Simulation summary

| formula | symmetry | case | theory | remark | net spin moment [Bohr magnetons per atom] |
|---|---|---|---|---|---|
| V3AgO6 | P2 | - | r²SCAN | - | 0.40 |
| NaV3S2O14 | R32 | - | PBE+U | - | 0.00 |
| WVS3Se | P3m1 | in the unit cell of WMoS3Se | rVV10 | - | 0.14 |
| CrPSe4 | - | 2D form, in the unit cell of CrPS4 | GGA-PBE | - | 0.50 |
| IrCo2 | C2/c | (001) biaxial strain, ε = -0.75% | GGA-PBE | doubtful | 1.10 |
| InCrO3 | Pna2_1 | - | PW91 | - | 0.60 |
| antifluorite K2ReBr6 | Fm-3m | +2.4% biaxial strain in the (001) plane, other dimensions held | r²SCAN | not the ground state | 0.33 |
| Li4Fe3NiO8 | R-3m | - | r²SCAN | - | 1.00 |
| Ba3CrNiO6 | R-3c | - | r²SCAN | - | 0.00 |
| InCrBr3 | P2_1/c | (001) biaxial strain, ε = -1.5% | DFT-LDA | - | 0.80 |
| Sr2Co5Cd5 | P-6m2 | - | GGA-PBE | - | 0.58 |
| Ba2MnNiO6 | P4/mmm | - | SCAN | - | 0.52 |